Relaxed structures from a DFT study of interstitial Ar in Zn2SnO4 (P4122)

They can include metastable forms and reference structures, such as a clean host or a free molecule. Learned potentials proposed many of the starting structures, and made any amorphous part.

A periodic cell (ArO160Sn40Zn80), relaxed in r2SCAN:
281
Lattice="6.133 12.266 -8.6148 6.133 12.266 8.6148 12.266 -6.133 -8.6148" pbc="T T T"
Zn 17.033 6.152 -15.074
O 18.343 7.747 -15.149
O 16.823 3.203 -13.013
O 16.841 6.07 -12.982
O 16.749 9.308 -12.969
Sn 15.338 4.7 -12.937
O 13.834 6.068 -12.87
O 13.816 9.326 -12.836
Zn 18.321 10.944 -12.748
Zn 16.829 7.67 -11.835
O 15.201 4.558 -10.871
Zn 13.649 -0.025 -10.783
Sn 13.7 3.069 -10.788
O 12.316 4.556 -10.843
Zn 13.637 6.121 -10.771
Sn 13.688 9.181 -10.768
Sn 19.845 9.181 -10.767
O 12.325 10.682 -10.832
O 15.175 10.676 -10.835
O 18.484 10.71 -10.782
Zn 19.815 12.28 -10.76
O 12.344 1.539 -10.713
O 15.195 1.58 -10.698
O 12.315 7.683 -10.716
O 15.183 7.697 -10.684
O 18.457 7.699 -10.715
O 18.483 13.826 -10.734
O 21.327 13.841 -10.695
Zn 10.706 4.576 -9.706
Zn 16.845 4.608 -9.717
Zn 10.716 10.645 -9.715
Zn 16.82 10.711 -9.686
O 13.875 3.029 -8.729
O 13.829 6.203 -8.675
O 7.71 9.007 -8.708
O 13.835 9.056 -8.7
O 7.762 12.152 -8.721
O 13.847 12.322 -8.672
O 19.977 12.327 -8.664
O 19.984 15.188 -8.693
Zn 12.345 -4.868 -8.628
O 10.659 0.096 -8.582
Zn 12.249 1.45 -8.618
Sn 15.402 1.56 -8.633
O 10.706 6.172 -8.558
O 16.831 6.2 -8.566
Sn 9.203 7.535 -8.623
Zn 12.263 7.506 -8.615
Zn 18.404 7.504 -8.619
Sn 15.329 7.57 -8.619
O 10.789 12.246 -8.567
O 16.843 12.331 -8.572
Zn 12.291 13.645 -8.607
Zn 18.409 13.637 -8.617
Sn 15.338 13.703 -8.619
Sn 21.479 13.7 -8.617
Ar 12.597 -1.733 -8.478
O 13.895 0.311 -8.473
O 10.692 2.938 -8.523
O 10.687 9.03 -8.533
O 16.822 9.062 -8.544
O 16.832 15.192 -8.541
Zn 13.81 10.703 -7.552
Zn 7.686 4.565 -7.542
Zn 13.831 4.611 -7.526
Zn 7.699 10.63 -7.532
Zn 19.965 10.703 -7.542
Zn 19.958 16.837 -7.539
Zn 13.817 -0.689 -6.751
O 15.468 7.708 -6.555
O 9.361 13.798 -6.589
O 15.477 13.843 -6.553
O 21.616 13.843 -6.551
O 9.334 -4.576 -6.523
O 9.322 1.596 -6.536
O 12.196 1.562 -6.475
O 15.496 1.628 -6.525
Sn 10.826 3.08 -6.451
Zn 10.885 6.129 -6.459
Zn 17.025 6.138 -6.466
O 6.076 7.7 -6.517
O 9.337 7.695 -6.55
O 12.204 7.688 -6.515
O 18.343 7.7 -6.529
Sn 4.704 9.205 -6.466
Sn 10.831 9.188 -6.463
Sn 16.963 9.194 -6.475
Zn 17.021 12.269 -6.472
O 12.209 13.831 -6.521
O 18.346 13.829 -6.522
Sn 10.804 15.313 -6.502
Sn 16.971 15.329 -6.469
Zn 17.02 18.392 -6.47
Sn 10.807 -3.052 -6.428
O 9.307 -1.566 -6.36
Zn 10.771 0.043 -6.395
O 9.331 4.556 -6.374
O 12.211 4.566 -6.393
O 15.48 4.563 -6.368
O 6.075 10.704 -6.413
O 9.343 10.668 -6.379
O 12.207 10.686 -6.407
O 15.468 10.688 -6.411
O 18.338 10.697 -6.42
Zn 10.9 12.263 -6.448
O 12.189 16.817 -6.432
O 15.473 16.812 -6.385
O 18.342 16.828 -6.414
O 21.607 16.821 -6.388
O 12.104 -1.462 -6.071
Zn 7.669 1.556 -5.366
Zn 13.842 1.678 -5.359
Zn 7.694 7.686 -5.392
Zn 13.826 7.688 -5.396
Zn 13.826 13.822 -5.401
Zn 19.969 13.821 -5.4
Zn 7.72 13.851 -5.425
Zn 19.954 19.948 -5.388
O 13.883 -0.062 -4.365
O 4.576 3.212 -4.4
O 10.685 3.222 -4.382
O 16.823 3.218 -4.375
O 4.565 6.069 -4.36
O 10.686 6.076 -4.362
O 16.835 6.08 -4.376
O 10.679 9.332 -4.393
O 16.779 9.329 -4.42
Zn 18.403 10.898 -4.355
O 10.698 12.197 -4.36
O 16.809 12.209 -4.383
O 10.715 15.448 -4.413
O 16.83 15.462 -4.397
O 16.837 18.332 -4.372
Zn 6.125 -1.408 -4.316
Sn 9.164 -1.441 -4.289
O 10.615 -0.02 -4.276
Sn 9.185 4.705 -4.304
Sn 15.34 4.723 -4.298
Zn 6.128 4.754 -4.304
Zn 12.256 4.777 -4.296
O 7.687 6.076 -4.252
O 13.831 6.082 -4.252
Sn 9.192 10.832 -4.316
Sn 15.307 10.831 -4.349
Zn 6.14 10.895 -4.32
Zn 12.257 10.881 -4.312
O 7.704 12.222 -4.275
O 13.817 12.208 -4.274
O 19.983 12.209 -4.277
Zn 12.292 17.005 -4.342
Sn 15.343 16.956 -4.314
Zn 18.404 17.022 -4.32
O 10.736 18.337 -4.338
O 13.842 18.328 -4.268
O 7.668 -0.065 -4.246
O 7.703 3.208 -4.219
O 13.842 3.245 -4.203
O 7.705 9.337 -4.232
O 13.823 9.332 -4.24
O 7.766 15.464 -4.2
O 13.851 15.467 -4.239
O 19.981 15.468 -4.239
Sn 9.263 16.943 -4.243
Zn 4.621 1.531 -3.287
Zn 10.687 1.601 -3.198
Zn 4.58 7.695 -3.246
Zn 10.692 7.693 -3.238
Zn 16.809 7.696 -3.248
Zn 10.716 13.817 -3.243
Zn 16.846 13.815 -3.238
Zn 16.841 19.949 -3.243
Zn 10.724 19.963 -3.235
O 18.443 10.646 -2.376
O 15.134 10.697 -2.282
O 2.992 1.459 -2.196
O 2.879 4.549 -2.224
O 6.169 4.569 -2.194
O 9.049 4.559 -2.235
O 12.323 4.568 -2.202
O 15.202 4.562 -2.229
Zn 7.492 6.128 -2.153
Zn 13.644 6.135 -2.153
O 18.433 7.633 -2.174
Sn 19.852 9.091 -2.232
Sn 7.559 9.199 -2.163
Sn 13.67 9.183 -2.169
O 6.196 10.707 -2.223
O 9.052 10.688 -2.245
O 12.309 10.693 -2.22
Zn 7.514 12.269 -2.171
Zn 13.627 12.261 -2.168
Sn 13.699 15.326 -2.173
O 9.062 16.839 -2.2
O 12.322 16.819 -2.224
O 15.195 16.812 -2.246
Zn 13.638 18.383 -2.167
Sn 13.71 21.442 -2.165
Zn 7.498 -0.008 -2.149
O 6.201 1.559 -2.105
O 9.049 1.593 -2.061
Sn 7.55 3.073 -2.147
Sn 13.705 3.082 -2.136
O 6.184 7.703 -2.1
O 9.049 7.707 -2.079
O 12.305 7.681 -2.113
O 15.172 7.709 -2.074
O 9.075 13.839 -2.07
O 12.326 13.828 -2.108
O 15.195 13.848 -2.081
O 12.331 19.948 -2.102
O 15.198 19.945 -2.08
Zn 16.728 10.737 -1.194
Zn 10.698 4.579 -1.084
Zn 16.859 4.581 -1.076
Zn 10.698 10.706 -1.089
Zn 10.738 16.836 -1.058
Zn 4.536 4.576 -1.05
O 1.653 2.537 -0.255
Sn 3.144 1.281 -0.093
O 7.715 2.929 -0.08
O 7.706 6.183 -0.056
O 13.832 6.182 -0.055
O 13.793 9.046 -0.098
O 7.709 9.054 -0.092
O 7.701 12.32 -0.064
O 13.824 12.323 -0.065
O 7.718 15.189 -0.086
O 13.836 15.196 -0.096
O 13.835 18.43 -0.065
O 10.701 6.188 0.046
Zn 6.155 7.5 0.007
Zn 12.263 7.507 -0.007
Sn 9.203 7.561 -0.012
Sn 15.319 7.562 0.011
O 10.703 12.317 0.043
Zn 12.264 13.636 -0.008
Sn 9.205 13.689 -0.004
Sn 15.311 13.715 -0.004
Zn 12.279 19.764 -0.001
O 4.57 2.89 0.052
O 4.568 6.228 0.053
O 16.85 6.201 0.054
O 4.613 9.122 0.095
O 10.681 9.056 0.067
O 16.663 9.087 0.106
O 10.696 15.186 0.078
O 10.71 18.458 0.052
O 10.694 21.327 0.077
Zn 7.685 4.566 1.073
Zn 7.692 10.7 1.063
Zn 13.815 10.694 1.055
O 6.085 7.705 2.104
O 9.343 7.699 2.056
O 12.206 7.686 2.093
Sn 10.837 9.189 2.137
Zn 10.897 12.25 2.134
O 9.351 13.835 2.057
O 12.209 13.831 2.091
Sn 10.836 15.331 2.148
Zn 4.777 6.145 2.157
Sn 4.731 9.22 2.179
O 6.09 10.716 2.212
O 9.337 10.668 2.216
O 12.209 10.684 2.19
O 9.346 16.822 2.229
O 12.209 16.833 2.201
Zn 10.893 18.399 2.156
O 3.239 4.603 2.297
Zn 7.709 7.68 3.221
Zn 7.704 13.796 3.205
O 10.686 9.314 4.205
O 10.713 12.175 4.209
Sn 9.204 10.812 4.285
Zn 6.135 10.892 4.313
O 7.704 12.178 4.327
O 7.757 15.437 4.338
Sn 9.203 16.957 4.304
O 7.711 9.318 4.379
O 9.083 10.637 6.349
O 6.195 10.667 6.392
Zn 7.522 12.225 6.431

A periodic cell (ArO160Sn40Zn80, charge +2), relaxed in r2SCAN:
281
Lattice="6.133 12.266 -8.6148 6.133 12.266 8.6148 12.266 -6.133 -8.6148" pbc="T T T"
Zn 17.041 6.139 -15.074
O 18.388 7.761 -15.114
O 16.816 3.192 -13.001
O 16.851 6.072 -12.976
O 16.779 9.33 -12.975
Sn 15.345 4.708 -12.937
O 13.846 6.078 -12.854
Zn 18.378 10.902 -12.875
O 19.987 9.323 -12.844
O 13.84 9.351 -12.834
Zn 16.832 7.687 -11.83
Zn 13.597 0.08 -11.072
O 15.198 4.539 -10.853
Sn 13.649 3.122 -10.84
O 12.297 4.6 -10.824
Zn 13.649 6.161 -10.771
Sn 13.7 9.211 -10.765
Sn 19.826 9.187 -10.762
O 12.326 10.707 -10.815
O 15.191 10.7 -10.846
O 18.461 10.697 -10.822
Zn 19.779 12.267 -10.764
O 12.314 1.572 -10.701
O 15.092 1.604 -10.719
O 12.327 7.71 -10.708
O 15.186 7.708 -10.678
O 18.458 7.685 -10.717
O 18.461 13.826 -10.721
O 21.325 13.839 -10.687
Zn 10.669 4.651 -9.699
Zn 16.879 4.688 -9.742
Zn 10.721 10.693 -9.682
Zn 16.833 10.719 -9.693
Zn 12.076 1.687 -8.691
Sn 15.444 1.763 -8.699
O 13.79 2.942 -8.72
O 13.832 6.194 -8.671
O 7.712 9.062 -8.681
O 13.839 9.069 -8.694
O 7.706 12.29 -8.673
O 13.835 12.327 -8.66
O 19.966 12.33 -8.67
O 19.978 15.192 -8.703
Zn 12.271 -4.783 -8.627
O 10.723 0.125 -8.56
Zn 12.265 7.533 -8.612
Zn 18.399 7.525 -8.61
Sn 9.2 7.578 -8.599
Sn 15.323 7.582 -8.608
O 16.831 12.329 -8.563
Zn 12.279 13.634 -8.6
Zn 18.395 13.645 -8.623
Sn 15.333 13.704 -8.605
Sn 21.47 13.701 -8.62
O 10.601 3.013 -8.504
O 10.706 6.215 -8.539
O 16.828 6.214 -8.549
O 10.692 9.066 -8.515
O 16.813 9.068 -8.54
O 10.718 12.3 -8.527
O 16.817 15.198 -8.532
Ar 13.606 -0.386 -8.364
Zn 19.947 10.705 -7.557
Zn 19.957 16.838 -7.551
Zn 7.692 4.592 -7.523
Zn 13.8 4.649 -7.482
Zn 7.707 10.692 -7.518
Zn 13.825 10.715 -7.531
Zn 13.818 -2.509 -6.902
O 15.506 1.589 -6.66
O 12.217 1.596 -6.583
O 21.619 13.849 -6.555
O 9.339 -4.582 -6.538
Zn 10.904 0.007 -6.466
O 9.336 1.581 -6.521
O 6.077 7.702 -6.508
O 9.344 7.718 -6.53
O 12.215 7.697 -6.509
O 15.469 7.711 -6.54
O 18.336 7.711 -6.518
Sn 4.708 9.204 -6.47
Sn 16.956 9.205 -6.474
Zn 17.021 12.271 -6.466
O 12.197 13.809 -6.499
O 15.471 13.848 -6.536
O 18.326 13.84 -6.534
O 9.273 13.915 -6.549
Sn 16.963 15.342 -6.463
Zn 17.029 18.405 -6.458
Sn 10.768 -3.083 -6.424
O 9.333 -1.557 -6.373
Sn 10.801 3.083 -6.415
O 15.477 4.534 -6.383
O 6.071 4.571 -6.4
O 12.192 4.567 -6.389
Zn 10.884 6.148 -6.442
Zn 17.029 6.154 -6.449
Sn 10.845 9.199 -6.45
O 6.081 10.708 -6.396
O 9.348 10.693 -6.356
O 12.22 10.694 -6.389
O 15.471 10.695 -6.372
O 18.329 10.7 -6.433
Zn 10.897 12.248 -6.435
Sn 10.873 15.338 -6.437
O 15.484 16.827 -6.365
O 18.347 16.836 -6.411
O 21.612 16.821 -6.382
O 12.186 -1.633 -6.321
O 9.325 4.572 -6.348
O 12.279 16.788 -6.292
Zn 19.957 13.867 -5.468
Zn 7.673 1.567 -5.364
Zn 13.828 1.552 -5.4
Zn 7.697 7.68 -5.383
Zn 13.823 7.701 -5.372
Zn 13.829 13.825 -5.377
Zn 19.955 19.967 -5.361
Zn 7.696 13.723 -5.283
O 10.701 -0.042 -4.374
O 4.545 3.201 -4.399
O 10.683 3.213 -4.364
O 16.812 3.205 -4.367
O 4.541 6.061 -4.358
O 10.697 6.078 -4.35
O 16.828 6.071 -4.363
O 10.709 9.33 -4.381
O 16.826 9.343 -4.396
Zn 18.38 10.837 -4.355
O 10.693 12.202 -4.356
O 16.847 12.202 -4.353
O 19.954 12.201 -4.398
O 10.702 15.457 -4.354
O 16.837 15.473 -4.382
O 16.832 18.349 -4.352
Zn 6.135 -1.372 -4.298
Sn 9.19 -1.411 -4.297
O 13.851 -0.065 -4.272
Sn 9.187 4.72 -4.28
Sn 15.325 4.703 -4.302
Zn 6.132 4.76 -4.313
Zn 12.257 4.765 -4.288
O 13.829 6.072 -4.258
Zn 6.137 10.847 -4.303
Sn 9.219 10.799 -4.282
Sn 15.334 10.836 -4.304
Zn 12.277 10.889 -4.298
O 19.965 15.488 -4.262
Sn 9.224 16.955 -4.257
Sn 15.339 16.964 -4.299
Zn 18.397 17.061 -4.34
O 10.706 18.35 -4.315
O 7.694 -0.044 -4.237
O 7.712 3.21 -4.217
O 13.853 3.19 -4.238
O 7.682 6.086 -4.219
O 7.716 9.316 -4.211
O 13.855 9.341 -4.215
O 19.939 9.332 -4.249
O 7.703 12.152 -4.211
O 13.84 12.212 -4.243
O 13.873 15.452 -4.193
Zn 12.292 16.991 -4.249
O 13.846 18.343 -4.231
Zn 16.778 13.822 -3.252
Zn 4.585 1.553 -3.246
Zn 10.701 1.561 -3.214
Zn 4.609 7.669 -3.245
Zn 10.727 7.691 -3.224
Zn 16.834 7.694 -3.246
Zn 10.711 13.807 -3.211
Zn 10.721 19.976 -3.181
Zn 16.843 19.967 -3.222
O 2.845 4.564 -2.307
Sn 13.699 3.061 -2.159
O 6.191 4.548 -2.228
O 9.058 4.556 -2.219
O 12.331 4.563 -2.211
O 15.192 4.553 -2.238
Sn 19.806 9.2 -2.168
O 6.211 10.689 -2.216
O 9.074 10.67 -2.218
O 12.336 10.701 -2.205
O 15.203 10.694 -2.23
O 18.475 10.753 -2.197
Zn 13.645 12.266 -2.152
O 9.054 16.813 -2.211
O 12.332 16.837 -2.186
O 15.186 16.83 -2.228
Zn 7.504 0.004 -2.139
O 2.937 1.607 -2.076
O 6.182 1.575 -2.089
O 9.06 1.572 -2.062
Sn 7.578 3.058 -2.15
Zn 7.492 6.122 -2.101
Zn 13.643 6.133 -2.147
O 9.076 7.709 -2.07
O 12.339 7.7 -2.09
O 15.206 7.713 -2.072
O 18.448 7.704 -2.107
Sn 7.578 9.182 -2.144
Sn 13.708 9.2 -2.148
Zn 7.526 12.249 -2.129
O 9.054 13.835 -2.067
O 12.331 13.828 -2.089
Sn 13.701 15.333 -2.132
Zn 13.657 18.412 -2.143
O 12.342 19.976 -2.085
O 15.203 19.99 -2.054
Sn 13.711 21.481 -2.133
O 6.171 7.701 -2.035
O 15.198 13.849 -2.035
Zn 4.54 4.312 -1.262
Zn 10.715 4.576 -1.073
Zn 16.837 4.577 -1.08
Zn 10.728 10.706 -1.067
Zn 16.832 10.734 -1.067
Zn 10.716 16.838 -1.055
O 3.959 6.072 -0.448
O 1.573 2.837 -0.08
O 7.702 2.928 -0.075
O 13.862 6.189 -0.057
O 7.764 9.07 -0.068
O 13.864 9.059 -0.077
O 7.703 15.186 -0.083
O 13.821 15.199 -0.061
Sn 3.085 1.376 -0.015
O 7.811 6.188 -0.039
Zn 12.312 7.515 0.027
Sn 9.284 7.569 -0.012
Sn 15.352 7.568 -0.009
O 7.692 12.325 -0.046
O 13.818 12.313 -0.046
Zn 12.248 13.636 -0.006
Sn 9.196 13.695 0.004
Sn 15.282 13.701 0.038
O 13.842 18.463 -0.044
Zn 12.272 19.774 0.005
O 4.551 2.892 0.098
O 10.766 6.19 0.056
O 16.853 6.196 0.067
Zn 6.325 7.59 0.115
O 10.735 9.069 0.097
O 16.827 9.079 0.107
O 4.694 9.165 0.088
O 10.693 12.32 0.058
O 10.688 15.185 0.078
O 10.705 18.463 0.054
O 10.694 21.332 0.079
O 5.158 5.993 0.387
Zn 7.694 4.579 1.091
Zn 7.716 10.726 1.098
Zn 13.813 10.699 1.08
O 9.373 7.714 2.07
O 12.224 7.702 2.118
O 9.342 13.841 2.07
O 12.212 13.828 2.098
Sn 10.844 15.325 2.142
Zn 10.895 18.404 2.149
O 6.136 7.767 2.189
Sn 4.755 9.236 2.21
Sn 10.851 9.204 2.172
O 6.098 10.741 2.235
O 12.215 10.706 2.221
Zn 10.889 12.264 2.155
O 9.344 16.808 2.198
O 3.209 4.499 2.293
Zn 4.85 6.182 2.331
O 9.35 10.688 2.252
Zn 7.693 13.812 3.215
Zn 7.777 7.706 3.286
O 10.693 9.344 4.239
Sn 9.181 16.937 4.244
Sn 9.21 10.841 4.322
Zn 6.144 10.913 4.339
O 10.708 12.211 4.253
O 7.722 9.357 4.415
O 7.712 12.22 4.376
O 6.193 10.707 6.415
O 9.071 10.705 6.395
Zn 7.514 12.269 6.46

A periodic cell (ArO160Sn40Zn80, charge +1, atomic moments summing to 0.9 μB), relaxed in r2SCAN with forces of up to 0.11 eV/Å left:
281
Lattice="6.133 12.266 -8.6148 6.133 12.266 8.6148 12.266 -6.133 -8.6148" pbc="T T T"
Zn 17.01 6.119 -15.086
O 18.296 7.774 -15.147
O 16.828 3.233 -13.023
O 16.824 6.089 -12.987
Sn 15.321 4.713 -12.933
O 13.812 6.075 -12.851
O 16.677 9.289 -12.9
O 13.772 9.332 -12.805
O 19.948 9.343 -12.821
Zn 18.282 10.95 -12.643
Zn 16.809 7.644 -11.775
O 15.186 4.59 -10.862
Zn 13.658 0.039 -10.841
O 15.243 1.683 -10.753
Sn 13.686 3.095 -10.791
O 12.306 4.581 -10.831
Zn 13.633 6.137 -10.755
Sn 19.844 9.18 -10.756
O 12.3 10.7 -10.807
O 15.145 10.687 -10.807
O 12.325 1.58 -10.72
O 12.295 7.691 -10.696
O 15.161 7.707 -10.654
O 18.454 7.697 -10.702
Sn 13.661 9.192 -10.733
O 18.458 10.701 -10.727
Zn 19.84 12.277 -10.728
O 18.471 13.818 -10.704
O 21.334 13.845 -10.673
Zn 10.693 4.585 -9.703
Zn 16.839 4.622 -9.721
Zn 10.69 10.679 -9.692
Zn 16.785 10.706 -9.641
O 13.997 0.188 -8.833
Sn 15.406 1.58 -8.689
O 13.851 2.983 -8.721
O 13.817 6.202 -8.654
O 7.705 9.061 -8.699
O 13.823 9.061 -8.67
O 7.698 12.348 -8.656
O 13.842 12.333 -8.652
O 19.975 15.191 -8.699
Zn 12.238 -4.769 -8.595
O 10.643 0.085 -8.587
Zn 12.272 1.374 -8.631
O 10.687 6.188 -8.557
O 16.822 6.202 -8.556
Zn 12.249 7.505 -8.599
Zn 18.393 7.508 -8.607
Sn 9.192 7.565 -8.612
Sn 15.316 7.571 -8.59
O 10.76 12.305 -8.566
O 19.974 12.329 -8.649
Zn 18.405 13.642 -8.606
Zn 12.305 13.668 -8.604
Sn 15.343 13.704 -8.597
Sn 21.468 13.709 -8.6
O 10.679 2.934 -8.541
O 10.679 9.055 -8.526
O 16.809 9.058 -8.515
O 16.836 12.33 -8.544
O 16.828 15.196 -8.526
Ar 12.521 -1.587 -7.958
Zn 7.693 4.576 -7.55
Zn 13.829 4.598 -7.528
Zn 7.687 10.705 -7.55
Zn 13.815 10.713 -7.528
Zn 19.95 10.701 -7.54
Zn 19.944 16.834 -7.543
O 15.481 1.6 -6.59
O 9.364 13.846 -6.571
O 12.184 1.52 -6.54
O 9.312 1.586 -6.543
Sn 10.843 3.068 -6.481
Zn 10.889 6.132 -6.466
Zn 17.022 6.135 -6.453
O 6.077 7.711 -6.519
O 9.336 7.712 -6.545
O 12.199 7.698 -6.507
O 15.471 7.708 -6.526
O 18.338 7.697 -6.513
Sn 4.704 9.21 -6.469
Sn 10.828 9.199 -6.458
Zn 10.89 12.26 -6.454
O 12.236 13.812 -6.509
O 15.481 13.846 -6.532
O 18.343 13.834 -6.507
O 21.612 13.85 -6.536
Sn 16.972 15.336 -6.455
Zn 16.995 18.397 -6.465
Sn 10.646 -3.136 -6.359
Zn 10.71 0.068 -6.376
O 9.344 4.548 -6.394
O 12.213 4.561 -6.408
O 15.481 4.561 -6.378
Sn 16.967 9.197 -6.447
O 6.072 10.718 -6.421
O 9.334 10.692 -6.39
O 12.202 10.697 -6.4
O 15.472 10.686 -6.377
O 18.341 10.697 -6.395
Zn 17.029 12.268 -6.447
Sn 10.884 15.309 -6.433
O 12.233 16.837 -6.39
O 15.472 16.821 -6.378
O 18.333 16.842 -6.407
O 21.595 16.82 -6.385
O 9.215 -1.595 -6.332
O 11.846 -1.52 -5.87
Zn 13.825 1.542 -5.405
Zn 7.656 1.559 -5.374
Zn 7.696 7.696 -5.395
Zn 13.817 7.686 -5.383
Zn 13.848 13.819 -5.369
Zn 19.963 13.834 -5.39
Zn 7.69 13.854 -5.418
Zn 19.87 19.949 -5.348
O 4.573 3.211 -4.408
O 10.702 3.198 -4.409
O 16.824 3.202 -4.382
O 4.589 6.078 -4.377
O 10.707 6.071 -4.374
O 10.67 9.345 -4.393
O 16.817 9.333 -4.377
O 10.69 12.211 -4.365
O 10.662 15.474 -4.38
O 16.811 15.477 -4.388
O 10.663 18.339 -4.356
O 16.811 18.346 -4.364
Zn 6.089 -1.403 -4.293
Sn 9.108 -1.434 -4.257
Sn 9.214 4.695 -4.327
Zn 12.269 4.748 -4.313
Sn 15.331 4.697 -4.309
Zn 6.161 4.756 -4.348
O 7.72 6.076 -4.276
O 13.828 6.065 -4.26
O 16.827 6.077 -4.347
O 19.999 9.336 -4.257
Sn 9.182 10.844 -4.322
Sn 15.321 10.825 -4.316
Zn 6.127 10.904 -4.319
Zn 12.252 10.891 -4.307
Zn 18.396 10.884 -4.303
O 7.69 12.229 -4.28
O 13.826 12.201 -4.254
O 16.828 12.198 -4.346
O 19.978 12.205 -4.264
Sn 9.156 16.963 -4.325
Zn 12.246 17.038 -4.292
Sn 15.316 16.967 -4.311
Zn 18.38 17.039 -4.31
O 13.818 18.345 -4.251
O 13.8 -0.056 -4.23
O 7.636 -0.045 -4.223
O 10.594 -0.033 -4.232
O 7.732 3.201 -4.235
O 13.854 3.191 -4.231
O 7.698 9.345 -4.232
O 13.831 9.332 -4.23
O 13.828 15.475 -4.231
O 19.964 15.488 -4.241
Zn 4.605 1.547 -3.269
Zn 4.604 7.714 -3.274
Zn 10.7 7.693 -3.252
Zn 10.708 1.623 -3.176
Zn 16.83 7.686 -3.208
Zn 10.698 13.821 -3.231
Zn 16.831 13.832 -3.234
Zn 10.704 19.954 -3.223
Zn 16.821 19.955 -3.227
O 2.979 4.543 -2.259
O 6.265 4.584 -2.266
O 9.089 4.55 -2.256
Sn 7.605 3.06 -2.168
Sn 13.7 3.058 -2.158
O 12.32 4.549 -2.22
O 15.186 4.551 -2.24
Zn 13.624 6.123 -2.166
Zn 7.562 6.154 -2.186
Sn 7.554 9.206 -2.161
Sn 13.669 9.185 -2.165
Sn 19.88 9.158 -2.216
O 6.187 10.711 -2.225
O 9.045 10.696 -2.249
O 12.308 10.695 -2.216
O 15.156 10.679 -2.25
O 18.484 10.676 -2.219
Zn 7.509 12.267 -2.162
Zn 13.625 12.263 -2.161
Sn 13.68 15.334 -2.167
O 9.048 16.82 -2.241
O 12.312 16.838 -2.211
O 15.177 16.823 -2.241
Zn 13.64 18.399 -2.15
Sn 13.687 21.462 -2.154
Zn 7.478 -0.001 -2.118
O 2.962 1.498 -2.139
O 6.195 1.593 -2.094
O 9.066 1.575 -2.051
O 6.191 7.691 -2.095
O 9.055 7.716 -2.083
O 12.303 7.684 -2.114
O 15.171 7.703 -2.073
O 9.057 13.831 -2.068
O 12.312 13.832 -2.108
O 15.174 13.853 -2.089
O 12.317 19.962 -2.097
O 15.18 19.975 -2.066
O 18.454 7.712 -2.047
Zn 4.707 4.554 -1.191
Zn 10.716 4.578 -1.076
Zn 16.828 4.577 -1.083
Zn 10.691 10.711 -1.09
Zn 16.77 10.706 -1.146
Zn 10.698 16.847 -1.083
O 1.868 2.936 -0.207
O 7.724 2.938 -0.089
O 7.695 6.184 -0.07
O 13.791 6.175 -0.068
O 13.787 9.047 -0.093
O 7.706 9.059 -0.094
O 7.688 12.32 -0.057
O 13.809 12.331 -0.066
O 7.709 15.186 -0.078
O 13.827 15.202 -0.094
O 13.824 18.46 -0.054
Sn 3.141 1.382 -0.049
O 4.512 6.143 0.035
O 10.684 6.192 0.048
Zn 6.155 7.493 0
Zn 12.236 7.52 -0.006
Sn 15.28 7.544 -0.001
Sn 9.192 7.569 -0.01
Zn 12.247 13.643 -0.015
Sn 9.192 13.685 0.005
Sn 15.304 13.719 -0.02
Zn 12.262 19.778 -0.002
O 4.609 2.967 0.087
O 16.806 6.19 0.06
O 16.691 9.049 0.142
O 4.632 9.108 0.077
O 10.665 9.066 0.077
O 10.69 12.318 0.051
O 10.676 15.19 0.07
O 10.697 18.462 0.051
O 10.687 21.333 0.081
Zn 2.651 4.696 0.418
Zn 13.758 10.706 1.047
Zn 7.701 4.577 1.078
Zn 7.679 10.701 1.066
O 15.376 7.636 2.097
O 6.074 7.697 2.085
O 9.313 7.709 2.06
O 12.167 7.698 2.097
O 9.342 13.841 2.067
O 12.199 13.829 2.087
Sn 10.835 15.334 2.136
Zn 10.902 18.407 2.141
O 3.293 4.56 2.228
Zn 4.78 6.151 2.186
Sn 4.712 9.21 2.171
Sn 10.8 9.201 2.151
O 6.077 10.706 2.218
O 9.311 10.686 2.238
O 12.175 10.691 2.211
Zn 10.88 12.26 2.151
O 9.343 16.824 2.222
O 12.211 16.833 2.191
Zn 7.691 7.692 3.235
Zn 7.699 13.808 3.21
O 10.653 9.332 4.224
O 10.686 12.194 4.237
Sn 9.176 10.837 4.308
Zn 6.122 10.897 4.319
Sn 9.223 16.975 4.283
O 7.691 9.339 4.393
O 7.679 12.212 4.365
O 6.185 10.704 6.417
O 9.048 10.681 6.383
Zn 7.507 12.253 6.469
